Simulation summary

## FeCu2Al4(0001) surface (R-3m), film thickness 19.7 Å
WC results
work function: 4.3 eV

## In3Sn(100) surface (I4/mmm), film thickness 7.0 Å
r2SCAN meta-GGA results
work function: 4.3 eV

## YGa3Al2 (P-3m1), (10-10) surface, 7.8 Å film
r²SCAN+SOC results
work function: 4.4 eV

## MnCo2Se6 (C2/m), 2D sheet, layer count 1
rVV10 results
work function: 5.5 eV

## Ti5O2, slab model of the (001) surface, film thickness ~8 Å
BEEF-vdW results
work function: 3.3 eV

## Pd8CuIn2, slab model of the (100) surface, roughly 13 angstroms thick, using the ordered phase's crystallographic axes, outermost indium atoms replaced by gallium
HSE03 results
remark: doubtful: this k-mesh is coarse for a metal
work function: 4.7 eV

## Y7Pt2Se2(010) surface (Imm2), film thickness 7.5 Å
optB88-vdW results
work function: 3.7 eV

## VPd3Cu2(101) surface (P4/mmm), film thickness 13.2 Å
r2SCAN meta-GGA results
work function: 4.5 eV